Compound; System; Theory; Remark; net Nb deposition per ALD cycle at 200 °C [atoms/nm²]; net Si deposition per ALD cycle at 200 °C [atoms/nm²]; net Nb deposition per ALD cycle at 300 °C [atoms/nm²]; net Si deposition per ALD cycle at 300 °C [atoms/nm²]; net Nb deposition per ALD cycle at 400 °C [atoms/nm²]; net Si deposition per ALD cycle at 400 °C [atoms/nm²]
thermal ALD of NbSi2 on Si-terminated NbSi2(10-12) from NbCp(CO)4, then SiH3Cl; doses: 10 Pa for 2 s then 100 Pa for 10 s, with 5 s purges; a mean-field microkinetic model on r²SCAN+rVV10//rev-vdW-DF2 (worse than guessing on published processes); "this model missed its lab check; the model has no sink for the precursor's carbon, so any that stays limits growth; saturation is unsure, as dense layers rebuild the surface; no growth of NbSi2, with solid SiC favoured; that may be false, as this functional puts deposition too far uphill"; 0.00; 0.00; 0.00; 0.00; 0.00; 0.00